Calculated properties

With r2SCAN+rVV10, we obtain for TeSe2 (space group P1) a mean electron mass of 0.47 electron masses.
With r2SCAN, we obtain for intermetallic Ru2ZrSn (space group P4/mmm) a mean Bader basin volume (Ru) of 18.8 Å³, a mean Bader basin volume (Zr) of 12.4 Å³ and a mean Bader basin volume (Sn) of 16.6 Å³.
Calculations on La2Ni4AuP3 (space group P-4m2) with r2SCAN yield a permittivity at 633 nm (ε1) of 3.1 and a permittivity at 633 nm (ε2) of 15.
Calculations on intermetallic TiV2Rh (space group F-43m) with r2SCAN yield a states at the Fermi level of 0.60 per eV per atom.
With r2SCAN, we obtain for the molybdenum nitride Mo2N (space group Pbcn) a permittivity at 633 nm (ε1) of -1.0 and a permittivity at 633 nm (ε2) of 28.
Calculations on Sr3TeS2 (space group Immm) with r2SCAN+rVV10 yield a hole mass (along a) of 0.27 m_e, a hole mass (along c) of 1.1 m_e and a hole mass (along b) of 1.6 m_e.
With r2SCAN, we obtain for intermetallic Pt2MnIn (space group I4/mmm) a resistivity times mean free path along worst axis of 22.1 ×10⁻¹⁶ Ω m² and a spin polarisation of current of 41 %.
With r2SCAN+rVV10, we obtain for HfTiS4 (space group C2/m) a hydrostatic bulk modulus of 31.2 GPa.
Calculations on the barium zinc germanide Ba3Zn3Ge2 (space group Cmcm) with r2SCAN yield an electrons per atom (filled shells, Ge 4p) of 4.2 and a band centre from the Fermi level (filled shells, Ge 4p) of -1.69 eV.
With HSE06, we obtain for the potassium lithium cadmium sulfide KLiCdS2 (space group P3m1) a theoretical band gap of 2.70 eV.
With r2SCAN+rVV10, we obtain for Ba2GeSb4S10 (space group P4_2/mbc) an energy above hull of 0.0 meV/atom, a cohesive energy of 3.88 eV/atom, a density of 4.36 g/cm³ and a formation energy with spin-orbit coupling of -0.910 eV/atom. Measurements on Ba2GeSb4S10 (tetragonal) find a density of 4.395 g/cm³ (calculated from X-ray cell).
Calculations on ordered YIn1.5Ga1.5 (space group Pmmm) with r2SCAN (remark: metallic, and in good metals electrons carry most of the heat) yield a bulk over shear modulus of 2.01, a longitudinal sound speed of 3.99 km/s, a transverse sound speed of 2.19 km/s, a mean sound speed of 2.44 km/s, a Debye temperature of 259 K and a minimum lattice thermal conductivity of 0.59 W/(m K).